DFT results

Formula & Space group & System & Theory & Remark & top zone-centre optical mode [1/cm] \\
\hline
GeSi$_{2}$ & Imm2, no. 44 & (001) plane strained biaxially by +0.8% & Tersoff (force field) & without LO-TO splitting & 508 \\
NbHfC$_{2}$ & P4/mmm, no. 123 & - & PBE & without LO-TO splitting & 619 \\
AuCu3-type ThSn3 & Pm-3m & - & SevenNet-0 (machine-learned potential) & without LO-TO splitting & 75 \\
AlGa$_{2}$As$_{3}$ & P3m1, no. 156 & using the In$_{2}$AlAs$_{3}$ cell parameters & SevenNet-l3i5 (machine-learned potential) & without LO-TO splitting & 283 \\